Task: estimate the DD-PBE0 + transition-state theory with r²SCAN prefactors result for V_O in a-InGaZnO4 (cooling rate 270 K/ps) (168-atom sample no. 8) (remark: a learned potential made the glass; not checked against measurements; corrected for the glass's own relaxation).
Answer: log10 of the defect diffusion coefficient in cm²/s for charge state +2 at 100 °C -19.2, log10 of the defect diffusion coefficient in cm²/s for charge state +2 at 200 °C -15.6, log10 of the defect diffusion coefficient in cm²/s for charge state +2 at 300 °C -13.2 and log10 of the defect diffusion coefficient in cm²/s for charge state +2 at 400 °C -11.6